Calculated properties

- isolated Fe_ad on Cl:Si(100)-(2×1) (one Si–Cl bond per dimer atom): DFT-PBEsol (remark: the same calculation in r2SCAN+rVV10 missed its lab check on metal adatoms; the adatom is metastable, as it's lower once it enters or rearranges the surface; it lies within the top layers, so is no ordinary adatom) Ead, free-atom reference (negative for exothermic adsorption) -4.213 eV
- Mn adatom on Ta(100): DFT-PBEsol (remark: the same calculation in r2SCAN+rVV10 missed its lab check on metal adatoms; functionals disagree on its spin) Ead, free-atom reference (negative for exothermic adsorption) -4.500 eV
- a single Bi adatom on Nb(110): RPBE (remark: the same calculation in r2SCAN+rVV10 missed its lab check on metal adatoms) Ead, free-atom reference (negative for exothermic adsorption) -3.483 eV
- a single Fe adatom on bare AlN(10-10): rev-vdW-DF2 (remark: the same calculation in r2SCAN+rVV10 missed its lab check on metal adatoms) Ead, free-atom reference (negative for exothermic adsorption) -2.538 eV
- isolated W adatom on Mo(110) with 25% Ti in the top layer: DFT-PBEsol (remark: the same calculation in r2SCAN+rVV10 missed its lab check on metal adatoms; the added element's arrangement is assumed) Ead, free-atom reference (negative for exothermic adsorption) -7.314 eV
- single molybdenum adatom supported on monolayer SnS2 in the 1T phase: r2SCAN+rVV10 (remark: this method missed its lab check on metal adatoms) Ead, free-atom reference (negative for exothermic adsorption) -4.350 eV
- B adatom on W(110): DFT-PBEsol (remark: not checked against measurements) Ead, free-atom reference (negative for exothermic adsorption) -6.846 eV
- one Pt adatom on the Ag(111) surface biaxially compressed by 3%: DFT-PBEsol (remark: the same calculation in r2SCAN+rVV10 missed its lab check on metal adatoms) Ead, free-atom reference (negative for exothermic adsorption) -4.153 eV
- a single Pb adatom on Al(100): r2SCAN+rVV10 (remark: this method missed its lab check on metal adatoms) Ead, free-atom reference (negative for exothermic adsorption) -3.575 eV
- a single Cr adatom on Ni(111): RPBE (remark: the same calculation in r2SCAN+rVV10 missed its lab check on metal adatoms) Ead, free-atom reference (negative for exothermic adsorption) -2.359 eV
- single Pb adatom on a MoTe2 monolayer: HSE06+D3(BJ)//r2SCAN+rVV10 (remark: the same calculation in r2SCAN+rVV10 missed its lab check on metal adatoms) Ead, free-atom reference (negative for exothermic adsorption) -1.402 eV
- Co₁ on 1.5% biaxially strained (tensile) monolayer WSe2: HSE06+D3(BJ)//r2SCAN+rVV10 (remark: the same calculation in r2SCAN+rVV10 missed its lab check on metal adatoms; the adatom is metastable, as it's lower once it enters or rearranges the surface) Ead, free-atom reference (negative for exothermic adsorption) -0.952 eV
- Ag adatom on Rh(100): RPBE (remark: the same calculation in r2SCAN+rVV10 missed its lab check on metal adatoms) Ead, free-atom reference (negative for exothermic adsorption) -2.250 eV
- a single Ir adatom on Os(0001): DFT-PBEsol (remark: the same calculation in r2SCAN+rVV10 missed its lab check on metal adatoms) Ead, free-atom reference (negative for exothermic adsorption) -7.269 eV
- H adatom on Re(0001): DFT-PBEsol (remark: not checked against measurements) Ead, free-atom reference (negative for exothermic adsorption) -3.277 eV
- one Pt adatom on the Ir(111) surface biaxially compressed by 1.5%: r2SCAN+rVV10 (remark: this method missed its lab check on metal adatoms) Ead, free-atom reference (negative for exothermic adsorption) -5.143 eV
- single adsorbed titanium atom on (0001)-oriented ruthenium strained 3% in biaxial tension: RPBE (remark: the same calculation in r2SCAN+rVV10 missed its lab check on metal adatoms) Ead, free-atom reference (negative for exothermic adsorption) -5.703 eV
- single adsorbed gold atom on (110)-oriented copper strained 1.5% in biaxial tension: DFT-PBEsol (remark: the same calculation in r2SCAN+rVV10 missed its lab check on metal adatoms) Ead, free-atom reference (negative for exothermic adsorption) -3.955 eV
- a single Nb adatom on bare MgO(100): r2SCAN+rVV10 (remark: this method missed its lab check on metal adatoms) Ead, free-atom reference (negative for exothermic adsorption) -1.660 eV
- single Ir adatom on graphene under 1.5% of biaxial tension: r2SCAN+rVV10 (remark: this method missed its lab check on metal adatoms) Ead, free-atom reference (negative for exothermic adsorption) -1.298 eV
- S_1 on clean GaN(10-10): DFT-PBEsol (remark: not checked against measurements) Ead, free-atom reference (negative for exothermic adsorption) -3.555 eV
- a single Bi adatom on bare cubic TaN(100), distorted: rev-vdW-DF2 (remark: the same calculation in r2SCAN+rVV10 missed its lab check on metal adatoms; a soft, vacancy-free slab, unlike the real crystal) Ead, free-atom reference (negative for exothermic adsorption) -2.909 eV
- O_1 on clean RuAl(110): rev-vdW-DF2 (remark: not checked against measurements) Ead, free-atom reference (negative for exothermic adsorption) -6.251 eV
- single Ge adatom on Ge(100)-(2×1), with one H on each dimer atom: HSE06+D3(BJ)//r2SCAN+rVV10 (remark: not checked against measurements) Ead, free-atom reference (negative for exothermic adsorption) -2.733 eV
- individual ruthenium adatom on a two-monolayer pseudomorphic copper film on Pt(111): RPBE (remark: the same calculation in r2SCAN+rVV10 missed its lab check on metal adatoms; the adatom is metastable, as it's lower once it enters or rearranges the surface; the adatom is partly embedded, or the surface buckles under it; functionals disagree on its spin; the added element's arrangement is assumed) Ead, free-atom reference (negative for exothermic adsorption) -3.257 eV